Simulation summary

Crystal  Symmetry  Case  Method  Donor level (+1/0) above Ev [eV]  Donor level (+1/0) below Ec [eV]
orthorhombic MgScGaO4  Imma  Al(Mg) center  r2SCAN with HSE06 band edges  4.73  0.04